DFT results

At the r2SCAN level, Ag5Hf [P4/mmm, #123] (remark: without LO-TO splitting) shows an ω_max(Γ) of 163 cm⁻¹.